{"compound": "VAgZnO₄", "space_group": "I-4", "method": "PET-OMat-S (machine-learned potential)", "lowest optical phonon at the zone centre (negative if imaginary) [cm⁻¹]": 43.68}
{"compound": "TeSe₃O₁₂", "space_group": "P2", "system": "+1.5% shear strain between [001] and [010]", "method": "GGA-PBEsol", "energy relative to the unstrained cell [meV/atom]": 0.553, "shear stress [GPa]": 1.053}
{"compound": "Na₆OPo₂", "space_group": "P-3m1", "method": "r²SCAN", "electron effective mass [electron masses]": 0.16}
{"compound": "SrAgPdGe2", "space_group": "I-4m2", "method": "GGA-PBEsol", "calculated band gap [eV]": 0.00}
{"compound": "CdZr₄Sc", "space_group": "Cmmm", "method": "HSE", "remark": "doubtful: it relaxed to a cell whose proportions differ from the given one's by over 8%", "formation energy [eV per atom]": -0.05}
{"compound": "MoNb4N5", "space_group": "P-6m2", "method": "WC", "calculated band gap [eV]": 0.00}
{"compound": "InScGd₂O", "space_group": "P4/mmm", "method": "GGA-PBEsol", "remark": "not the ground state", "magnetic moment [μB per atom]": 2.84}
{"compound": "AgYScAl", "space_group": "F-43m", "method": "rSCAN", "calculated band gap [eV]": 0.00}
{"compound": "Ag₂BaSiSTe₃", "space_group": "Cm", "method": "HSE", "formation energy [eV per atom]": -0.74}
{"compound": "Sc2GaCu3O6", "space_group": "C2/m", "method": "WC", "remark": "doubtful: it includes the strain energy of another functional's geometry", "energy of mixing from ScCuO2 and GaCuO2 in the R-3m structure [meV/atom]": 26.77}
{"compound": "Al₅Ga₃Sr₂", "space_group": "P-4m2", "method": "GGA-PBEsol", "formation energy [eV per atom]": -0.32}
{"compound": "GaIn₃ScN₅", "space_group": "R3m", "system": "-2.25% biaxial strain in the (0001) plane", "method": "r²SCAN", "remark": "without LO-TO splitting", "highest zone-center phonon [cm⁻¹]": 709}